Calculated properties

We ran optB88-vdW//rev-vdW-DF2 on Zr(CH3O)(MeCp)2(CH2) adsorbed on Si-terminated ZrSi2(021) (axes c < a < b) (remark: the same calculation in rev-vdW-DF2 missed its lab check) and found that its formation energy (against Zr(s), CH4(g), H2O(g) and H2(g)) is 9.09 eV.
When a near-interface Ga vacancy, Al2SiO5 on (0001) GaN (0.8 Å into the GaN from interface 1, the Ga face, (0001), of GaN against Al2SiO5, at a site bonded to 3 N + 1 O, Fermi level at the VBM of GaN, against α-Ga) is calculated with r2SCAN (remark: one site in one model; a broken-symmetry spin state; not checked against measurements), the formation energy (charge 0) is 7.34 eV.
When an O vacancy near the interface of amorphous SiO2 on β-Ga2O3(-201) (3.1 Å into the amorphous SiO2 from interface 2, at a site bonded to 2 Si, Fermi level at the VBM of β-Ga2O3, against O2 molecules) is calculated with r2SCAN (remark: one site in one model; includes a wider rearrangement of the stack; its rebonding leaves an atom further out short of a bond; not converged with the cell's size; not checked against measurements), the formation energy (charge +2) is 0.98 eV.
We ran r2SCAN on a single arsenic vacancy near the interface of fully strained In0.5Al0.5As on (001)-oriented In0.5Ga0.5As (5.1 Å into the In0.5Al0.5As from interface 1, at a site bonded to 2 Al + 2 In, Fermi level at the VBM of In0.5Ga0.5As, against grey As) (remark: one site in one model; the defect moves or rebonds away from this site; not converged with the cell's size; not checked against measurements) and found that its formation energy (charge -3) is 5.77 eV.
We ran HISS on V_Ga near the interface of Al2O3 on Ga-terminated GaAs(001) (0.1 Å into the GaAs from interface 1, the upper cation-terminated (001) face of GaAs against Al2O3, at a site bonded to 2 As + 3 O, Fermi level at the VBM of GaAs, against α-Ga) (remark: one site in one model; includes a wider rearrangement of the stack; not converged with the cell's size; a hybrid's energy for a metal is a doubtful reference; not checked against measurements) and found that its formation energy (charge 0) is 3.15 eV, its formation energy (charge -2) is 4.36 eV and its formation energy (charge -3) is 5.07 eV.
We ran r2SCAN+rVV10//rev-vdW-DF2 on CHCHCHCHCH* on Rh(100) (remark: the same calculation in rev-vdW-DF2 missed its lab check) and found that its formation energy (against CH4(g) and H2(g)) is 3.97 eV.
When a-InGaZnO (In:Ga:Zn = 1:3:2) with one O atom replaced by F (at an O site with original Ga–O bond lengths of 1.85, 1.87 and 1.89 Å, EF at the CBM, referenced to ½F2 and ½O2) is calculated with r2SCAN (remark: a learned potential made the glass; not checked against measurements; one site in one model), the formation energy (charge +1) is 0.50 eV.
We ran RPBE//rev-vdW-DF2 on the H adatom on Si-terminated tetragonal MoSi2(112) at an initial Br coverage of 6.5 nm⁻² (surface cell area 1.24 nm²) (remark: the same calculation in rev-vdW-DF2 missed its lab check on clean surfaces; the surface itself rearranges; the layer has a lower arrangement that the search missed) and found that its formation energy (against H2(g)) is -0.03 eV and its change in adsorption energy from the clean surface (positive if weaker) is 0.44 eV.
When AlH(CH3) adsorbed on Al/Ir-terminated IrAl(110) precovered with 3.9 Al per nm² (1.02 nm² cell) is calculated with RPBE//rev-vdW-DF2 (remark: the same calculation in rev-vdW-DF2 missed its lab check on clean surfaces; an adsorbed state may be short-lived), the formation energy (against Al(s) and CH4(g)) is -0.27 eV.
When CO-precovered Ir(211) (9.1 CO per nm²) with adsorbed CH2OH (surface cell area 1.09 nm²) is calculated with rev-vdW-DF2 (remark: this method missed its lab check on clean surfaces; the layer rearranges into a higher form than its reference, and a lower one may exist), the formation energy (against CH4(g), H2O(g) and H2(g)) is 1.29 eV.
We ran RPBE//rev-vdW-DF2 on ZrBr2 on aluminum-terminated D0₂₃-structured ZrAl3(110) (remark: the same calculation in rev-vdW-DF2 missed its lab check) and found that its formation energy (against Zr(s), HBr(g) and H2(g)) is -3.68 eV.
When an O vacancy near the interface of amorphous Al2O3 on bixbyite In2O3(001) (0.1 Å into the bixbyite In2O3 from interface 2, at a site bonded to 1 Al + 2 In, Fermi level at the VBM of bixbyite In2O3, against O2 molecules) is calculated with r2SCAN (remark: one site in one model; not checked against measurements), the formation energy (charge +2) is 0.38 eV, the formation energy (charge +1) is 2.58 eV and the formation energy (charge 0) is 4.52 eV.
When interstitial H in amorphous Sn-Zn oxide (Sn:Zn = 1:1) (mean over 5 sites with 2 Zn around the site, Fermi level at the conduction band minimum, against ½H2) is calculated with HSE06 (remark: a learned potential made the glass; not checked against measurements), the formation energy (charge -1, counting only the hydride at -1) is 1.30 eV.
When an Al vacancy near the interface of Si3N4 on polar Al0.25Ga0.75N surfaces (3.9 Å into the Al0.25Ga0.75N from interface 2, the N face, (000-1), of Al0.25Ga0.75N against Si3N4, at a site bonded to 4 N, Fermi level at the VBM of Al0.25Ga0.75N, against fcc Al) is calculated with HSE06 (remark: one site in one model; a hybrid's energy for a metal is a doubtful reference; not checked against measurements), the formation energy (charge +1) is 8.36 eV, the formation energy (charge 0) is 9.43 eV and the formation energy (charge -1) is 11.00 eV.
When C6H6-precovered Mo(321) (1.2 C6H6 per nm²) with adsorbed HCOO (surface cell area 1.67 nm²) is calculated with RPBE//rev-vdW-DF2 (remark: the same calculation in rev-vdW-DF2 missed its lab check on clean surfaces), the formation energy (against H2O(g), CH4(g) and H2(g)) is 0.38 eV.
We ran HSE06 on interstitial F in amorphous Ga-Zn-O with an Ga/Zn atomic ratio of 2/1 (site where it relaxes to a fluoride ion in charge state -1, F coordinated to two Zn atoms at 1.87 and 2.02 Å, EF at the CBM, relative to ½F2) (remark: a learned potential made the glass; not checked against measurements; one site in one model; includes a lasting rearrangement of the glass) and found that its formation energy (charge -1) is -4.45 eV.